r2SCAN gives a Ga DB backed by three N atoms near the interface of SiO2 with the polar faces of Al0.25Ga0.75N (0.6 Å into the Al0.25Ga0.75N from interface 1, the metal face, (0001), of Al0.25Ga0.75N against SiO2, total charge 0, reaction: Ga-H + H′2 → Ga-H′ + HH′) (remark: one path at one site in one model; more than one step, with one saddle converged; not checked against measurements) a transition-state energy E_TS referenced to the isolated neutral passivated dangling bond and H2(g) of 0.54 eV.